Relaxed structures from a DFT study of one impact of a neutral 50 eV Xe atom on bare Si(100), with buckled dimers (p(2×2)); incident along the normal, aimed at a point 0.1 Å from the highest Si atom, on a line that passes 0.10 Å from Si at the top and 1.82 Å from Si 1.4 Å below the top

They can include metastable forms, forms that only their symmetry keeps from distorting, and reference structures, such as a clean host or a free molecule. Many lattices were held, and may come from another functional. Learned potentials proposed many of the starting structures, and made any amorphous part.

A slab after an impact (32 H, 144 Si and 1 Xe atoms, net moment 2 μB), relaxed in r2SCAN with the first 64 atoms held:
177
Lattice="10.8715 10.8715 0 -10.8715 10.8715 0 0 0 25.9" pbc="T T F"
H -1.903 3.509 2
H 3.515 3.532 2.007
H -0.791 4.62 2
H 4.622 4.638 2.007
H -4.622 6.233 2.007
H 0.791 6.251 2
H -3.515 7.339 2.007
H 1.903 7.362 2
H -7.338 8.945 2
H 3.533 8.945 2
H -1.92 8.968 2.007
H 8.951 8.968 2.007
H -6.227 10.056 2
H -0.814 10.074 2.007
H 4.644 10.056 2
H 10.057 10.074 2.007
H -10.057 11.669 2.007
H -4.644 11.687 2
H 0.814 11.669 2.007
H 6.227 11.687 2
H -8.951 12.775 2.007
H -3.533 12.798 2
H 1.92 12.775 2.007
H 7.338 12.798 2
H -1.903 14.381 2
H 3.515 14.404 2.007
H -0.791 15.492 2
H 4.621 15.51 2.007
H -4.622 17.105 2.007
H 0.791 17.123 2
H -3.515 18.211 2.007
H 1.903 18.234 2
Si 0 0 2.928
Si -2.718 2.718 2.928
Si 2.718 2.718 2.928
Si -5.436 5.436 2.928
Si 0 5.436 2.928
Si 5.436 5.436 2.928
Si -8.154 8.154 2.928
Si -2.718 8.154 2.928
Si 2.718 8.154 2.928
Si 8.154 8.154 2.928
Si -5.436 10.872 2.928
Si 0 10.872 2.928
Si 5.436 10.872 2.928
Si -2.718 13.589 2.928
Si 2.718 13.589 2.928
Si 0 16.307 2.928
Si -1.359 1.359 4.287
Si -4.077 4.077 4.287
Si 1.359 4.077 4.287
Si -6.795 6.795 4.287
Si -1.359 6.795 4.287
Si 4.077 6.795 4.287
Si -9.513 9.513 4.287
Si -4.077 9.513 4.287
Si 1.359 9.513 4.287
Si 6.795 9.513 4.287
Si -6.795 12.231 4.287
Si -1.359 12.231 4.287
Si 4.077 12.231 4.287
Si -4.077 14.948 4.287
Si 1.359 14.948 4.287
Si -1.359 17.666 4.287
Si 7.287 11.652 4.776
Si 5.431 8.01 5.524
Si -2.717 5.44 5.648
Si 2.697 10.899 5.608
Si 0.007 2.727 5.699
Si 2.734 5.438 5.663
Si 0.025 8.144 5.651
Si -5.429 8.155 5.676
Si -8.166 10.888 5.659
Si -2.708 10.87 5.676
Si -5.438 13.603 5.656
Si 0.004 13.557 5.727
Si 5.377 13.66 5.653
Si -2.739 16.291 5.652
Si 2.75 16.346 5.742
Si 0.026 19.068 5.652
Si 0.078 16.366 5.902
Si 9.092 11.681 6.506
Si 6.194 10.338 6.71
Si 4.056 9.421 6.77
Si -4.036 6.794 7.028
Si 6.76 6.76 6.966
Si -1.308 9.505 7.019
Si -6.776 9.575 7.008
Si -4.08 12.267 7.021
Si 6.906 12.499 6.994
Si -1.346 4.136 7.058
Si 1.407 6.838 7.051
Si -9.486 12.228 7.076
Si 1.437 12.245 7.102
Si -6.758 14.966 7.052
Si -1.429 14.962 7.142
Si 4.064 14.966 7.125
Si -1.197 20.402 7.088
Si 1.41 17.847 7.167
Si 7.602 8.775 7.774
Si -5.373 5.447 8.419
Si -0.001 5.509 8.407
Si -2.663 8.151 8.388
Si 2.802 8.238 8.375
Si -5.451 10.94 8.395
Si 0.056 10.862 8.392
Si -8.112 13.598 8.413
Si -5.363 16.303 8.437
Si -2.684 2.849 8.527
Si -8.045 8.313 8.519
Si -10.752 10.834 8.538
Si -2.788 13.581 8.49
Si 2.607 13.751 8.535
Si -0.205 16.58 8.576
Xe 5.214 11.039 9.464
Si -4.048 9.55 9.639
Si 1.331 4.082 9.694
Si -6.719 6.825 9.717
Si 4.164 6.869 9.695
Si -1.307 12.242 9.686
Si 1.453 9.583 9.824
Si 9.483 12.176 9.751
Si 1.239 15.153 9.825
Si -4.063 4.154 9.925
Si -1.329 6.845 9.871
Si -6.773 12.279 9.858
Si -4.022 15.006 9.926
Si -9.399 9.566 10.001
Si 7.616 8.627 10.069
Si -1.483 17.889 10.22
Si 3.255 13.148 10.787
Si 2.733 5.494 10.93
Si -5.378 8.225 11.012
Si -2.705 10.903 10.966
Si -0.013 2.702 11.071
Si 8.21 10.661 11.115
Si -0.012 13.577 11.104
Si 2.815 16.396 11.119
Si 0.05 8.252 11.222
Si -5.405 13.623 11.25
Si -2.715 5.526 11.31
Si 5.565 8.012 11.251
Si 2.618 10.946 11.412
Si -8.075 10.969 11.369
Si 5.46 13.764 11.434
Si 0.169 19.07 11.447
Si -2.674 16.273 11.452
Si 4.03 4.23 12.413
Si 1.566 6.906 12.449
Si 6.668 11.903 12.433
Si -1.371 4.001 12.545
Si -6.561 9.583 12.55
Si -1.338 9.719 12.501
Si 4.498 9.809 12.451
Si 9.941 9.999 12.473
Si -4.035 12.126 12.485
Si 1.328 1.529 12.61
Si -4.19 6.885 12.579
Si 1.084 12.147 12.713
Si -1.172 14.935 12.655
Si 4.244 15.292 12.736
Si 1.488 17.574 12.692
Si 2.222 14.165 12.894
Si -3.656 17.923 12.868
Si 5.115 6.223 13.124
Si -3.381 8.935 13.206
Si 0.74 4.831 13.261
Si -2.016 12.906 13.306
Si -7.359 7.561 13.35
Si 3.514 7.888 13.505
Si 8.616 12.858 13.523
Si 2.355 3.319 13.836
Si 0.71 15.677 13.891
Si -4.909 10.502 13.986
Si -0.382 0.625 14.076
Si -0.577 11.284 14.115
Si -5.773 6.084 14.154
